Simulation summary

Calculations on the (11-20) surface of Ti3MoAl2 (space group P-3m1) (8.9 Å film) with DFT-PBEsol yield an electronic DOS in a window of about ±0.2 eV centered on the Fermi energy of 1.015 states/eV per atom. With DFT (r2SCAN), we obtain for the (110) surface of tetragonal BaPt2As (space group I-42d) (thickness t = 5.5 Å) an electronic DOS in a window of about ±0.2 eV centered on the Fermi energy of 0.361 states/eV per atom. Calculations on the (10-10) surface of trigonal Ca2Pd4InSn (space group P-3m1) (thickness t = 3.9 Å) with rMS-RPBEl (remark: doubtful) yield an electronic DOS in a window of about ±0.2 eV centered on the Fermi energy of 0.674 states/eV per atom. With DFT-PBEsol, we obtain for hexagonal NbMoN2 (space group P6_3/mmc) an electronic DOS in a window of about ±0.2 eV centered on the Fermi energy of 0.283 states/eV per atom.